Simulation summary

crystal & theory & remark & work of separation W$_{sep}$ [J/m2] \\
\hline
tetragonal trinickel phosphide (100)/cubic rubidium calcium fluoride (100) interface & r²SCAN+rVV10 & this method failed a lab check: work of separation & 0.78 \\